DFT results

With WC, we obtain for In₂Ni [Fm-3m] a lowest optical phonon at the zone centre (negative if imaginary) of 145.0 cm⁻¹.